Calculated properties

Crystal; Symmetry; System; Theory; Remark; Result
MnNi₃Te₂Se₂; Cmm2; -; optB86b-vdW; doubtful: it includes the strain energy of another functional's geometry; enthalpy of mixing ΔH_mix from the P-43m end members MnNi₃Se₄ and MnNi₃Te₄ -4.241 meV atom⁻¹
V₃Ta₂NbC₆; P4mm; neutral Ta vacancy (Vac_Ta) (site 2 of 2), 48-atom cell; GGA-PBEsol; -; near-Fermi-level density of states (DOS, window half-width ≈ 0.4 eV) 0.463 states/eV per atom
CoPt₂Ni; Cm; Cu on the Ni site (CuNi) (site 3 of 3), 1 in 12; BEEF-vdW; doubtful: it includes the strain energy of another functional's geometry; ΔE_sub -0.05 eV
HNiOF; R3m; Bi on the Ni site (BiNi), 1 in 7; r²SCAN; -; ΔE_sub 2.44 eV
Co3PdNi2; P4/mmm; (101) surface, 4.9 Å film; HSE; -; net magnetic moment μ 1.42 μB/atom
Hf₄TiS₁₀; P-3m1; neutral S vacancy (VS) (site 3 of 5), 45-atom cell, from the pure elements; rVV10; -; energy of formation 4.07 eV
SnMoO₄; I4₁md; (110)-oriented surface, 4.7 Å film; HSE; not the ground state; computed energy gap 3.78 eV
Ti₃AlC; R-3m; Ni on the Al site (NiAl), 1 in 7; PET-OMat-S (machine-learned potential); -; ΔE_sub 0.97 eV
NiAg₂Cu₂Al₅; Cm; -; r²SCAN; -; near-Fermi-level density of states (DOS, window half-width ≈ 0.4 eV) 0.234 states/eV per atom
Ca₂Ti₃PbO₁₀; P-1; -; HSE; doubtful: it includes the strain energy of another functional's geometry; enthalpy of mixing ΔH_mix from the P-1 end members CaTi₂O₅ and CaPb₂O₅ 2.640 meV atom⁻¹
Ba2NiO4; I4/mmm; neutral Ni vacancy, 35-atom cell, from the pure elements; r²SCAN; -; energy of formation 4.26 eV
Hf₅Ta₂C₇; P-1; neutral B interstitial (Bᵢ), 28-atom cell, from the pure elements; r²SCAN; -; energy of formation 3.85 eV